Crystal	Space group	Case	Method	Calculated band-gap bowing [eV]
BiSbMgO₆	#136	random substitutional alloy	HSE06	1.56
Cu2Si0.5Ge0.5Se3	Cc	random alloy	HSE06	0.45